{"compound": "Ni3Ti-type TiPd3", "method": "r2SCAN", "states at the Fermi level [per eV per atom]": 0.31}